First-principles data

At the GGA-PBEsol level, substitutional S on the P site in hexagonal CrP [P-6m2, #187] (5.56% S) shows a density of states within about 0.4 eV of the Fermi level of 0.568 states/eV per atom. At the r2SCAN+SOC level, a neutral Ba vacancy defect in tetragonal SnNi2BaSb [P4/nmm, #129] (30-atom cell) shows a density of states within about 0.4 eV of the Fermi level of 0.692 states/eV per atom. According to HISS, a neutral In vacancy defect (12-fold site) in trigonal In5NiY3 [P31m, #157] (27-atom cell) has a density of states within about 0.4 eV of the Fermi level of 0.310 states/eV per atom. At the r²SCAN level, substitutional Li on the Si site (next to 1 C) in monoclinic Ge5Si2C9 [Pm, #6] (25% Li) shows a density of states within about 0.4 eV of the Fermi level of 0.142 states/eV per atom.